Simulation summary

tetragonal ordered MnFe2Sn0.5Si0.5 (space group P4/mmm, no. 123), SL with (m, n) = (1, 1) / DFT-PBEsol / density of states within about 0.4 eV of the Fermi level 0.887 states/eV per atom / largest spin moment on one atom 2.916 μB / magnetocrystalline anisotropy (positive for an easy axis) -0.036 meV/atom / magnetocrystalline anisotropy per volume (positive for an easy axis) -0.501 MJ/m³ / orbital moment of the most magnetic element 0.012 μB
tetragonal Al2Ni4IrRuC (space group P4mm, no. 99), SL with (m, n) = (1, 1) / TPSS / density of states within about 0.4 eV of the Fermi level 0.656 states/eV per atom
monoclinic Al3ZrHf (space group C2, no. 5), SL with (m, n) = (4, 4) / DFT-PBEsol / formation energy -0.5 eV per atom
monoclinic ordered Cd0.5Hg0.5Ru2P (space group C2/m, no. 12), SL with (m, n) = (2, 2) / DFT (r2SCAN) / density 10.46 g/cm³ / mean distance to the nearest neighbour 2.437 Å / lattice constant a 13.28 Å / lattice constant b 3.096 Å / lattice constant c 12.04 Å / β of the conventional cell 90.23 °
hexagonal NiPtCo (space group P-6m2, no. 187) / EAM (force field) / elastic constant C44 44.86 GPa / Poisson's ratio (Hill average) 0.366 / longitudinal speed of sound in a polycrystal 4.742 km/s / transverse speed of sound in a polycrystal 2.182 km/s / elastic Debye temperature 321.2 K
tetragonal PbSnCo (space group P4/mbm, no. 127), SL with (m, n) = (1, 1) / DFT (r2SCAN) / density 10.97 g/cm³ / mean distance to the nearest neighbour 2.719 Å / lattice constant a 6.451 Å / lattice constant c 5.598 Å / mean distance from Sn to its 15 nearest neighbours 3.208 Å / mean distance from Pb to its 15 nearest neighbours 3.230 Å
monoclinic ordered Al0.25In0.25Ga0.5As (space group Pc, no. 7), SL with (m, n) = (2, 2) / DFT (r2SCAN) / theoretical band gap 0.7 eV
NbTaCSe2, 2D sheet, 180°-twisted bilayer, Se-on-Nb stacking / v2-sregTM / density of states within about 0.2 eV of the Fermi level 0.230 states/eV per atom
rhombohedral Bi4Se2S (space group R-3m, no. 166) / LAK / density of states within about 0.4 eV of the Fermi level 0.126 states/eV per atom
tetragonal Cd2OTe (space group I-42d, no. 122) / TASK / onset of strong absorption (10 per μm) 2.584 eV / reflectance at 589 nm 20.56 % / refractive index at 589 nm 2.617 / extinction coefficient at 589 nm 0.308 / refractive index at 193 nm 2.157 / extinction coefficient at 193 nm 1.304
hexagonal CuCo5 (space group P-6m2, no. 187) / DFT-PBEsol / formation energy 0.0 eV per atom
orthorhombic Cu2O3 (space group Fdd2, no. 43) / MACE-MPA-0+D3(BJ) (machine-learned potential) / elastic Debye temperature 425.4 K